First-principles data

HfPd6Te (P4/mmm, No. 123)
functional: r²SCAN
remark: metallic, and in good metals electrons carry most of the heat
B/G ratio: 3.25
longitudinal acoustic velocity: 4.27 km s⁻¹
shear sound velocity: 1.99 km s⁻¹
mean sound speed: 2.24 km s⁻¹
Debye temperature (Θ_D): 263 K
minimal lattice thermal conductivity (k_min): 0.71 W/(m K)

TaNbIr2 (P4/mmm)
functional: r²SCAN
remark: metallic, and in good metals electrons carry most of the heat
B/G ratio: 2.53
longitudinal acoustic velocity: 5.01 km s⁻¹
shear sound velocity: 2.55 km s⁻¹
mean sound speed: 2.86 km s⁻¹
Debye temperature (Θ_D): 339 K
minimal lattice thermal conductivity (k_min): 0.89 W/(m K)

Au3Sn2Ge2 (C2/m)
functional: r²SCAN
remark: metallic, and in good metals electrons carry most of the heat
B/G ratio: 4.48
longitudinal acoustic velocity: 3.01 km s⁻¹
shear sound velocity: 1.25 km s⁻¹
mean sound speed: 1.41 km s⁻¹
Debye temperature (Θ_D): 151 K
minimal lattice thermal conductivity (k_min): 0.39 W/(m K)

YNi4Zn (Cmmm)
functional: r²SCAN
remark: metallic, and in good metals electrons carry most of the heat
B/G ratio: 2.19
longitudinal acoustic velocity: 5.55 km s⁻¹
shear sound velocity: 2.96 km s⁻¹
mean sound speed: 3.31 km s⁻¹
Debye temperature (Θ_D): 411 K
minimal lattice thermal conductivity (k_min): 1.1 W/(m K)

Cd2MgS3 (Cmc2_1, No. 36)
functional: r²SCAN
B/G ratio: 3.31
longitudinal acoustic velocity: 4.64 km s⁻¹
shear sound velocity: 2.15 km s⁻¹
mean sound speed: 2.42 km s⁻¹
Debye temperature (Θ_D): 249 K
minimal lattice thermal conductivity (k_min): 0.59 W/(m K)

CeNiSn (Pnma, No. 62)
functional: r²SCAN
remark: metallic, and in good metals electrons carry most of the heat
B/G ratio: 2.53
longitudinal acoustic velocity: 3.69 km s⁻¹
shear sound velocity: 1.88 km s⁻¹
mean sound speed: 2.10 km s⁻¹
Debye temperature (Θ_D): 225 K
minimal lattice thermal conductivity (k_min): 0.53 W/(m K)

C2H7BaO8P (P21/c)
functional: r2SCAN+rVV10
B/G ratio: 2.03
longitudinal acoustic velocity: 4.47 km s⁻¹
shear sound velocity: 2.44 km s⁻¹
mean sound speed: 2.72 km s⁻¹
Debye temperature (Θ_D): 374 K
minimal lattice thermal conductivity (k_min): 1.1 W/(m K)

SSeZn2 (P3m1, No. 156)
functional: r²SCAN
B/G ratio: 2.21
longitudinal acoustic velocity: 4.89 km s⁻¹
shear sound velocity: 2.60 km s⁻¹
mean sound speed: 2.90 km s⁻¹
Debye temperature (Θ_D): 313 K
minimal lattice thermal conductivity (k_min): 0.73 W/(m K)

Al3CoTa2 (P6_3/mmc, No. 194)
functional: r²SCAN
remark: metallic, and in good metals electrons carry most of the heat
B/G ratio: 1.40
longitudinal acoustic velocity: 6.06 km s⁻¹
shear sound velocity: 3.66 km s⁻¹
mean sound speed: 4.05 km s⁻¹
Debye temperature (Θ_D): 493 K
minimal lattice thermal conductivity (k_min): 1.2 W/(m K)

In3ScSe6Y2 (C2/m, No. 12)
functional: r2SCAN+rVV10
B/G ratio: 1.70
longitudinal acoustic velocity: 3.84 km s⁻¹
shear sound velocity: 2.21 km s⁻¹
mean sound speed: 2.45 km s⁻¹
Debye temperature (Θ_D): 243 K
minimal lattice thermal conductivity (k_min): 0.51 W/(m K)

Ga3Pt2RhSc3 (P-62m, No. 189)
functional: r²SCAN
remark: metallic, and in good metals electrons carry most of the heat
B/G ratio: 2.92
longitudinal acoustic velocity: 4.61 km s⁻¹
shear sound velocity: 2.23 km s⁻¹
mean sound speed: 2.51 km s⁻¹
Debye temperature (Θ_D): 291 K
minimal lattice thermal conductivity (k_min): 0.77 W/(m K)

In3Rh4Zn (P4/mmm, No. 123)
functional: r²SCAN
remark: metallic, and in good metals electrons carry most of the heat
B/G ratio: 2.27
longitudinal acoustic velocity: 5.09 km s⁻¹
shear sound velocity: 2.68 km s⁻¹
mean sound speed: 3.00 km s⁻¹
Debye temperature (Θ_D): 357 K
minimal lattice thermal conductivity (k_min): 0.93 W/(m K)

Ag3Sc3Se8Ti (R-3m, No. 166)
functional: r²SCAN
B/G ratio: 3.76
longitudinal acoustic velocity: 3.82 km s⁻¹
shear sound velocity: 1.69 km s⁻¹
mean sound speed: 1.91 km s⁻¹
Debye temperature (Θ_D): 200 K
minimal lattice thermal conductivity (k_min): 0.50 W/(m K)

Sr2MnO4 (P21/c)
functional: r2SCAN+U
B/G ratio: 2.54
longitudinal acoustic velocity: 5.12 km s⁻¹
shear sound velocity: 2.60 km s⁻¹
mean sound speed: 2.92 km s⁻¹
Debye temperature (Θ_D): 354 K
minimal lattice thermal conductivity (k_min): 0.95 W/(m K)

Al6Cd4MoO16 (I-43m, No. 217)
functional: r²SCAN
B/G ratio: 2.74
longitudinal acoustic velocity: 5.79 km s⁻¹
shear sound velocity: 2.87 km s⁻¹
mean sound speed: 3.22 km s⁻¹
Debye temperature (Θ_D): 394 K
minimal lattice thermal conductivity (k_min): 1.1 W/(m K)

Ge3Ir2Tb3 (Cmcm, No. 63)
functional: r²SCAN
remark: metallic, and in good metals electrons carry most of the heat
B/G ratio: 2.07
longitudinal acoustic velocity: 4.14 km s⁻¹
shear sound velocity: 2.24 km s⁻¹
mean sound speed: 2.50 km s⁻¹
Debye temperature (Θ_D): 274 K
minimal lattice thermal conductivity (k_min): 0.65 W/(m K)

Ag2GaGeTe4 (I-4, No. 82)
functional: r2SCAN+rVV10
remark: metallic, and in good metals electrons carry most of the heat
B/G ratio: 6.25
longitudinal acoustic velocity: 3.09 km s⁻¹
shear sound velocity: 1.12 km s⁻¹
mean sound speed: 1.28 km s⁻¹
Debye temperature (Θ_D): 121 K
minimal lattice thermal conductivity (k_min): 0.30 W/(m K)

C12H22Co5O14 (P-1)
functional: r2SCAN+rVV10
B/G ratio: 2.24
longitudinal acoustic velocity: 4.37 km s⁻¹
shear sound velocity: 2.31 km s⁻¹
mean sound speed: 2.59 km s⁻¹
Debye temperature (Θ_D): 373 K
minimal lattice thermal conductivity (k_min): 1.2 W/(m K)

Fe3W4 (P6/mmm, No. 191)
functional: r²SCAN
remark: metallic, and in good metals electrons carry most of the heat
B/G ratio: 2.62
longitudinal acoustic velocity: 4.99 km s⁻¹
shear sound velocity: 2.51 km s⁻¹
mean sound speed: 2.82 km s⁻¹
Debye temperature (Θ_D): 350 K
minimal lattice thermal conductivity (k_min): 0.97 W/(m K)

B4Mo5V (P4/m, No. 83)
functional: r²SCAN
remark: metallic, and in good metals electrons carry most of the heat
B/G ratio: 1.57
longitudinal acoustic velocity: 8.18 km s⁻¹
shear sound velocity: 4.80 km s⁻¹
mean sound speed: 5.32 km s⁻¹
Debye temperature (Θ_D): 711 K
minimal lattice thermal conductivity (k_min): 2.0 W/(m K)

Ca3Ni2O7 (Cmc2_1, No. 36)
functional: r2SCAN+U
B/G ratio: 2.05
longitudinal acoustic velocity: 6.89 km s⁻¹
shear sound velocity: 3.74 km s⁻¹
mean sound speed: 4.18 km s⁻¹
Debye temperature (Θ_D): 560 K
minimal lattice thermal conductivity (k_min): 1.6 W/(m K)

RuTa6V5 (Immm, No. 71)
functional: r²SCAN
remark: metallic, and in good metals electrons carry most of the heat
B/G ratio: 2.67
longitudinal acoustic velocity: 4.69 km s⁻¹
shear sound velocity: 2.35 km s⁻¹
mean sound speed: 2.63 km s⁻¹
Debye temperature (Θ_D): 312 K
minimal lattice thermal conductivity (k_min): 0.83 W/(m K)

Ca2Rh2Zn (C2/c, No. 15)
functional: r²SCAN
remark: metallic, and in good metals electrons carry most of the heat
B/G ratio: 2.69
longitudinal acoustic velocity: 4.42 km s⁻¹
shear sound velocity: 2.21 km s⁻¹
mean sound speed: 2.47 km s⁻¹
Debye temperature (Θ_D): 270 K
minimal lattice thermal conductivity (k_min): 0.66 W/(m K)

La3YO6 (R-3)
functional: r²SCAN
B/G ratio: 2.73
longitudinal acoustic velocity: 5.71 km s⁻¹
shear sound velocity: 2.83 km s⁻¹
mean sound speed: 3.18 km s⁻¹
Debye temperature (Θ_D): 365 K
minimal lattice thermal conductivity (k_min): 0.94 W/(m K)